First-principles data

RPBE at r2SCAN's lattice gives P_{i} in 3C-GaP (charge +1, Cs symmetry, local vibrational mode: the 3rd highest of 6 found about its light atoms) (remark: further local modes may be missing) a harmonic frequency calculated in the 64-atom host supercell with one k-point of 429 cm^-1.
rev-vdW-DF2 predicts that solid Y(C8H17N2)3 (C8H17N2 has SMILES CC[N-]C(C)=NC(C)(C)C) (molecular crystal, space group P21/c, 4 formula units per primitive cell, hypothetical packing copied from the Gd analogue) has a mean Y–N bond distance of 2.376 Å, a min. intermol. H-H dist. of 2.05 Å, a shortest intermolecular d(C···H) of 2.80 Å and a shortest intermolecular d(N···H) of 2.83 Å.
transition-state theory on optB88-vdW//r2SCAN+rVV10 predicts that bis(cyclopentadienyl)ruthenium adsorbed on a full inhibitor layer of acetylacetone (enol) (bound by Hacac → C5H7O2* + ½ H2; 2.7 per nm²) on bare copper(111) (A = 1.48 nm² per cell) (remark: not checked against measurements; the inhibitors move aside, over an unknown barrier; with estimated vibrations) has an Arrhenius E_a for molecular desorption at 250 °C of 0.55 eV, a decadic logarithm of the molecular desorption rate constant in s⁻¹ at 150 °C of 9.7, a decadic logarithm of the molecular desorption rate constant in s⁻¹ at 250 °C of 11.0 and a decadic logarithm of the molecular desorption rate constant in s⁻¹ at 350 °C of 11.8.
r2SCAN+rVV10 gives a shorted metal-ferroelectric-metal structure of Pca2_1 Hf0.5Zr0.5O2(111) with Ru(0001) as top and bottom electrodes (6 cation planes thick, ordered alloy, hcp Ru strained to fit the film, abrupt single-domain model, polarization counted from cubic fluorite, with 1/2 O added for each outermost cation at its top interface) (remark: not checked against measurements; such voltages were far off in lab checks, mostly with the wrong sign) a built-in potential difference at zero D field (electron SBH, top minus bottom) of 0.38 V.
ωB97M-V//ωB97X-D3(BJ) predicts that cleavage of free CH3CF2CH3⁺ into CH3CF2CH2 and H with the charge retained on the H fragment (parent molecule: 2,2-difluoropropane) (remark: not checked against measurements) has a fragmentation energy at 0 K of 6.82 eV.
DFT (PBEsol) predicts that Vac_{Rh}-mediated Ru_{Rh} diffusion in fcc Rh (path: the lowest for long-range travel) (remark: a rival form or path lies close; a doubtful electronic state; it may have changed its form; this method missed its lab check) has a migration barrier at a hydrostatic volumetric strain of +1.5% of 2.275 eV, an activation energy for migration in the most favorable orientation, (111) biaxial strain of +2% of 2.144 eV and a migration energy at +1% strain under uniaxial stress along [100], most favorable orientation of 2.227 eV.
HSE06 on r2SCAN geometries predicts that an O atom (bonded to 1 In and 2 Ga at 1.92 to 2.17 Å) in amorphous In-Ga-Zn oxide (In:Ga:Zn = 4:2:3) (defect-free, quenched sample 5) (remark: such values missed their lab check; a learned potential made the glass) has a ¹⁷O quadrupolar coupling constant C_Q of 4.09 MHz.
LAK on r2SCAN geometries gives an O atom (bonded to 3 Ga and 1 Zn; 2.78 Å from the defect) at an O vacancy (charge +2; the missing O was bonded to 3 Ga; nearest metals Ga at 2.0 Å, Ga at 2.1 Å, Ga at 2.2 Å, Zn at 2.7 Å and Zn at 3.1 Å) in amorphous In-Ga-Zn-O (In:Ga:Zn = 1:2:1) (remark: such values missed their lab check; a learned potential made the glass) a ¹⁷O quadrupolar coupling constant C_Q of 2.09 MHz.
r2SCAN+rVV10 predicts that an isolated slab with 6 metal-atom layers built from bulk P42/nmc ZrO2 in the (101) orientation (indexed on a 3.6 × 3.6 × 5.2 Å cell, 1×2 cell, bare, doped with 2 Y for Zr and 1 O vacancy per 91 Å² cell, dopants in the second cation layer) (remark: not checked against measurements) has an average ECN of Y of 7.8, an average Y bond length of 2.330 Å, a ⟨q_Bader⟩ of Y of 2.26 e, a shortest interatomic distance d(Y–Y) of 3.65 Å, a minimum Y–oxygen vacancy separation of 3.96 Å and an average change in the vectors between bonded atoms far from any dopant of 0.03 Å.
CCSD(T)//ωB97X-D3(BJ) predicts that the polar dissociation of an isolated WO2I2 molecule to WOI2⁺ and O⁻ by electron impact (remark: not checked against measurements; some of this molecule's thresholds have a large triples correction) has a thermochemical threshold E_th(0 K) of 13.77 eV.
LDA on r2SCAN+rVV10 geometries predicts that Sr_Zr at the 180° domain wall on (010) in polar orthorhombic ZrO2 (space group Pca2_1) (sign-flipped tetragonal distortion, zero polar-layer shift, Pbca-like at the wall, q = -2, defect at x = 0, y = 0, z = 0 of the nonpolar parent cell, areal density 1/(54 Å²) on the wall, wall migration with oxygen passing through the plane of cations) (remark: not checked against measurements) has a domain-wall motion barrier without the defect, for the same wall area of 0.690 eV.
r2SCAN on r2SCAN+rVV10 geometries predicts that a surface Mo atom (bonded to 10 Mo, and to O of the adsorbate; 1.2 Å below the adsorbate-free surface's top heavy atom) beside reacted HCOOH (split into CHO2 (on Mo) and H (on O)) on Mo(110) with half a monolayer of O adsorbed at three-fold hollows in a (2×1) pattern (coverage 0.89 × 10¹⁴ cm⁻²) (remark: other products may be lower) has a Mo Bader charge (ground state) of 0.25 e and a final-state Bader charge of Mo, including the core-hole charge of -0.18 e.